Computed values

According to DFT (r2SCAN), alpha-Ga2O3 (R-3c) has an elastic constant (C11) of 412 GPa, an elastic constant (C12) of 187 GPa, an elastic constant (C13) of 137 GPa, an elastic constant (C33) of 377 GPa, an elastic constant (C44) of 87.5 GPa and an elastic constant (C14) of 19.2 GPa.
According to DFT (r2SCAN), Fe1 Ge2 Hf1 Zr1 (C2/m, no. 12) has an elastic constant (C46) of 2.5 GPa.
At the DFT (r2SCAN) level, Cu2MnAlSe4 (I-42m) shows an elastic constant (C11) of 80.6 GPa, an elastic constant (C12) of 62.1 GPa, an elastic constant (C13) of 56.0 GPa, an elastic constant (C33) of 81.8 GPa, an elastic constant (C44) of 26.2 GPa and an elastic constant (C66) of 26.8 GPa.
At the DFT (r2SCAN) level, Y3RhAl3Sn2 (P-62m) shows an elastic constant (C11) of 143 GPa, an elastic constant (C12) of 46.4 GPa, an elastic constant (C13) of 57.1 GPa, an elastic constant (C33) of 174 GPa and an elastic constant (C44) of 83.6 GPa.
According to DFT (r2SCAN), Ir2 La4 Mg3 (P2/m, no. 10) has an elastic constant (C11) of 57.3 GPa, an elastic constant (C12) of 33.8 GPa, an elastic constant (C13) of 28.8 GPa, an elastic constant (C22) of 79.6 GPa, an elastic constant (C23) of 34.5 GPa and an elastic constant (C33) of 57.6 GPa.
According to r2SCAN+rVV10, S3 Se1 V1 Y1 (P-1, no. 2) has an elastic constant (C11) of 62.3 GPa, an elastic constant (C12) of 9.0 GPa, an elastic constant (C13) of 10.7 GPa, an elastic constant (C22) of 47.8 GPa, an elastic constant (C23) of 8.0 GPa and an elastic constant (C33) of 29.2 GPa.
According to r2SCAN+rVV10, As2 Ca2 Mg1 (Cmc21, no. 36) has an elastic constant (C44) of 30.0 GPa, an elastic constant (C55) of 41.4 GPa and an elastic constant (C66) of 39.8 GPa.
At the r2SCAN+rVV10 level, As1 Se2 Te1 (P1, no. 1) shows an elastic constant (C45) of 5.7 GPa, an elastic constant (C46) of 1.7 GPa and an elastic constant (C56) of 1.8 GPa.
At the DFT (r2SCAN) level, Ir2 Nb1 V1 (P4/mmm, no. 123) shows an elastic constant (C11) of 511 GPa, an elastic constant (C12) of 118 GPa, an elastic constant (C13) of 203 GPa, an elastic constant (C33) of 462 GPa, an elastic constant (C44) of 150 GPa and an elastic constant (C66) of 79.0 GPa.
According to r2SCAN+U, FeInO3 (R-3) has an elastic constant (C15) of 10.8 GPa.
At the r2SCAN+U level, Ba1 Gd2 Ni1 O5 (Immm, no. 71) shows an elastic constant (C11) of 274 GPa, an elastic constant (C12) of 57.9 GPa, an elastic constant (C13) of 110 GPa, an elastic constant (C22) of 262 GPa, an elastic constant (C23) of 70.7 GPa and an elastic constant (C33) of 243 GPa.
According to DFT (r2SCAN), Al1 Ga3 Y3 (C2/m, no. 12) has an elastic constant (C44) of 72.8 GPa, an elastic constant (C55) of 49.5 GPa, an elastic constant (C66) of 58.7 GPa, an elastic constant (C15) of -2.9 GPa, an elastic constant (C25) of 2.1 GPa and an elastic constant (C35) of 2.4 GPa.
At the DFT (r2SCAN) level, Ir2HfGa (I4/mmm) shows an elastic constant (C11) of 318 GPa, an elastic constant (C12) of 205 GPa, an elastic constant (C13) of 180 GPa, an elastic constant (C33) of 362 GPa, an elastic constant (C44) of 107 GPa and an elastic constant (C66) of 164 GPa.
At the DFT (r2SCAN) level, Mg1 Nb1 Pd4 (C2/m, no. 12) shows an elastic constant (C44) of 74.2 GPa, an elastic constant (C55) of 53.4 GPa, an elastic constant (C66) of 44.2 GPa, an elastic constant (C15) of -18.1 GPa, an elastic constant (C25) of -16.0 GPa and an elastic constant (C35) of 34.0 GPa.
According to DFT (r2SCAN), Mg3Ni2In4 (C2/m) has an elastic constant (C46) of 7.4 GPa.
According to r2SCAN+rVV10, C2H12Cl4N4O2OsS2 (P-4, no. 81) has an elastic constant (C16) of -0.7 GPa.
At the DFT (r2SCAN) level, Zr2Ti2Co (C2/m) shows an elastic constant (C44) of 39.4 GPa, an elastic constant (C55) of 36.0 GPa, an elastic constant (C66) of 27.8 GPa, an elastic constant (C15) of -13.3 GPa, an elastic constant (C25) of 10.4 GPa and an elastic constant (C35) of 10.9 GPa.
According to DFT (r2SCAN), B2 Cu1 O16 S4 (P-1, no. 2) has an elastic constant (C24) of -27.6 GPa, an elastic constant (C25) of 15.8 GPa, an elastic constant (C26) of -12.6 GPa, an elastic constant (C34) of -21.6 GPa, an elastic constant (C35) of 4.6 GPa and an elastic constant (C36) of -3.9 GPa.
At the DFT (r2SCAN) level, Na2Cu2Si4O11·2H2O (P-1, no. 2) shows an elastic constant (C24) of 1.7 GPa, an elastic constant (C25) of -9.8 GPa, an elastic constant (C26) of -18.0 GPa, an elastic constant (C34) of 12.1 GPa, an elastic constant (C35) of -12.0 GPa and an elastic constant (C36) of -8.9 GPa.
At the DFT (r2SCAN) level, B3 C1 Sc2 (Pmm2, no. 25) shows an elastic constant (C44) of 212 GPa, an elastic constant (C55) of 253 GPa and an elastic constant (C66) of 213 GPa.
According to DFT (r2SCAN), B2 S4 Sr1 (P21/c, no. 14) has an elastic constant (C46) of -10.8 GPa.
According to DFT (r2SCAN), Au1 Bi1 Li2 (F-43m, no. 216) has an elastic constant (C11) of 58.3 GPa, an elastic constant (C12) of 50.8 GPa and an elastic constant (C44) of 31.6 GPa.
According to DFT (r2SCAN), YbRhIn5 (P4/mmm) has an elastic constant (C11) of 131 GPa, an elastic constant (C12) of 35.1 GPa, an elastic constant (C13) of 49.6 GPa, an elastic constant (C33) of 114 GPa, an elastic constant (C44) of 40.8 GPa and an elastic constant (C66) of 32.9 GPa.
According to DFT (r2SCAN), PtAu5 (C2/m) has an elastic constant (C46) of -8.8 GPa.
According to DFT (r2SCAN), P1 Si1 V1 (C2/m, no. 12) has an elastic constant (C44) of 180 GPa, an elastic constant (C55) of 183 GPa, an elastic constant (C66) of 194 GPa, an elastic constant (C15) of 11.5 GPa, an elastic constant (C25) of -8.3 GPa and an elastic constant (C35) of 25.9 GPa.
According to r2SCAN+rVV10, Ca1 Sn1 Sr2 Te4 (P2/m, no. 10) has an elastic constant (C44) of 34.8 GPa, an elastic constant (C55) of 34.8 GPa, an elastic constant (C66) of 24.9 GPa, an elastic constant (C15) of -13.0 GPa, an elastic constant (C25) of 13.3 GPa and an elastic constant (C35) of 0.3 GPa.
At the r2SCAN+U level, Bi2 Fe1 O8 Sb1 (Cmmm, no. 65) shows an elastic constant (C44) of 46.6 GPa, an elastic constant (C55) of 102 GPa and an elastic constant (C66) of 28.8 GPa.
According to DFT (r2SCAN), La1 N2 Ti1 (Pmmn, no. 59) has an elastic constant (C44) of 94.7 GPa, an elastic constant (C55) of 46.5 GPa and an elastic constant (C66) of 124 GPa.
According to DFT (r2SCAN), C1 Ga1 Ti3 (Cmcm, no. 63) has an elastic constant (C11) of 313 GPa, an elastic constant (C12) of 95.7 GPa, an elastic constant (C13) of 88.3 GPa, an elastic constant (C22) of 240 GPa, an elastic constant (C23) of 82.2 GPa and an elastic constant (C33) of 339 GPa.
At the DFT (r2SCAN) level, I3 O9 Y1 (P21/c, no. 14) shows an elastic constant (C11) of 101 GPa, an elastic constant (C12) of 11.4 GPa, an elastic constant (C13) of 12.6 GPa, an elastic constant (C22) of 38.0 GPa, an elastic constant (C23) of 12.0 GPa and an elastic constant (C33) of 56.9 GPa.
At the DFT (r2SCAN) level, FeGeOS (P212121) shows an elastic constant (C44) of 12.5 GPa, an elastic constant (C55) of 26.6 GPa and an elastic constant (C66) of 41.3 GPa.
At the DFT (r2SCAN) level, Cu1 F6 Sr1 Zn1 (C2, no. 5) shows an elastic constant (C46) of 6.5 GPa.